Simulation summary

Calculations on the reaction Mg-O + HF → Mg-F + H-O of one molecule with one Mg-O bond in amorphous-phase CaMgSi2O6 (at one 1.92 Å bond picked for a low transition state, with the attacked Mg bonded to 5 O, and the leaving O to 1 Si, 1 Mg and 1 Ca at angles of 119° and 131° to the bond, in the product) with r²SCAN+rVV10 (remark: a learned potential made the glass; other bonds change too; the molecule falls apart with no barrier; the attacked bond doesn't fully break) yield an interatomic distance from the attacked Mg center to the leaving-group O of 2.10 angstrom, a Mg–F distance (attacked atom to the molecule's F) of 2.01 angstrom, a d(F_molecule–H_transferred) of 1.70 angstrom and a r(leaving O···transferred H) of 0.99 angstrom.

With r²SCAN+rVV10, we obtain for the reaction Mg-O + HCl → Mg-Cl + H-O of one molecule with one Mg-O bond in amorphous-phase MgSiO3 (at one 1.92 Å bond picked as typical, with the attacked Mg bonded to 6 O, and the leaving O to 1 Si and 2 Mg at angles of 127° and 128° to the bond, in the product) (remark: a learned potential made the glass; other bonds change too; the molecule falls apart with no barrier) an interatomic distance from the attacked Mg center to the leaving-group O of 2.87 angstrom, a Mg–Cl distance (attacked atom to the molecule's Cl) of 2.37 angstrom, a d(Cl_molecule–H_transferred) of 3.00 angstrom and a r(leaving O···transferred H) of 0.99 angstrom.